With WC, we obtain for Nb$_2$W$_2$S$_7$Se (space group No. 156) an average DOS within approximately ±0.4 eV of the Fermi level of 0.375 states/eV per atom. Calculations on TiWCr$_2$N$_2$ (space group No. 99) with LDA (remark: doubtful: it includes the strain energy of another functional's geometry) yield a formation energy per atom of -0.93 eV/atom.